Calculated properties

When a Ga atom (neighbours O at 1.90, 1.90, 1.90 and 2.14 Å; H at 1.68 Å; nearest metal Zn at 2.85 Å; 1.68 Å from the defect) at interstitial H (charge -1; as H on metal; nearest metals Ga at 1.7 Å, Zn at 1.9 Å, Zn at 2.6 Å, Ga at 3.1 Å and Ga at 3.3 Å) in amorphous In-Ga-Zn oxide (In:Ga:Zn = 1:4:1) is calculated with LAK ΔSCF on r2SCAN geometries (remark: not checked against measurements; a learned potential made the glass; usually not the lowest form at this charge; without the cell's charged background, about 0.2 eV higher per unit of positive charge), the ΔE_B(Ga 2p) with respect to the pristine-film Ga average is -0.02 eV.
When a Ga atom (neighbours O at 1.82, 1.83 and 1.83 Å; H at 1.64 Å; nearest metal Ga at 3.14 Å; 1.64 Å from the defect) at an O vacancy holding two H (charge +2; as one H on metal and a hydroxyl; the missing O was bonded to 1 In and 2 Ga; nearest metals Ga at 1.9 Å, In at 2.1 Å, Ga at 2.5 Å, In at 3.1 Å and Ga at 3.5 Å) in amorphous In-Ga-Zn oxide (In:Ga:Zn = 2:3:1) is calculated with HSE06 ΔSCF on r2SCAN geometries (remark: not checked against measurements; a learned potential made the glass; without the cell's charged background, about 0.2 eV higher per unit of positive charge), the ΔE_B(Ga 2p) with respect to the pristine-film Ga average is 0.05 eV.